Simulation summary

orthorhombic Ba3CaBiTe2Br (Immm, orthorhombic) | GGA-PBEsol | hole effective mass (harmonic mean over directions) 0.282 m₀ | Hill-averaged shear modulus GH 16.64 GPa | modulus of elasticity (Hill average) 42.20 GPa | ω_max(Γ) of the simulation cell 148.8 cm^-1 | ν_VRH 0.268 | polycrystalline longitudinal elastic wave velocity vl 3.152 km/s
tetragonal ordered Sr0.8Ba0.2O (I4/mmm, tetragonal) | r²SCAN | hole effective mass (harmonic mean over directions) 0.865 m₀
monoclinic ZnN6 (C2, monoclinic) | GGA-PBEsol | hole effective mass (harmonic mean over directions) 1.805 m₀ | Hill-averaged shear modulus GH 7.42 GPa | modulus of elasticity (Hill average) 19.40 GPa | ν_VRH 0.307 | polycrystalline longitudinal elastic wave velocity vl 3.258 km/s
monoclinic CuAuS4Cl2 (C2, monoclinic) | rVV10 | hole effective mass (harmonic mean over directions) 1.601 m₀ | ω_max(Γ) of the simulation cell 612.3 cm^-1 | alloy formation enthalpy from the C2221 parent compounds AuS2Cl and CuS2Cl 2.705 meV/atom
rhombohedral NaSnP (R3m, rhombohedral) | DFT-LDA | hole effective mass (harmonic mean over directions) 0.447 m₀
orthorhombic PInO3 (Cmc21, orthorhombic) | GGA-PBEsol (remark: doubtful) | hole effective mass (harmonic mean over directions) 2.166 m₀
ZnIn2Cl4 (C2/m) | r²SCAN | hole effective mass (harmonic mean over directions) 1.140 m₀
monoclinic CaLaZnTaO6 (Cm, monoclinic) | SG4 (remark: doubtful) | hole effective mass (harmonic mean over directions) 0.710 m₀
monoclinic Ag2HgGeTe2S2 (C2, monoclinic) | sX-LDA | hole effective mass (harmonic mean over directions) 0.293 m₀
Cd2BeZnS3Se (Pm) | mBJ | hole effective mass (harmonic mean over directions) 0.576 m₀
monoclinic Ba2SrCdS4 (P2/m, monoclinic) | WC | hole effective mass (harmonic mean over directions) 0.556 m₀
trigonal La3YSe6 (P3m1, trigonal) | r²SCAN | hole effective mass (harmonic mean over directions) 0.409 m₀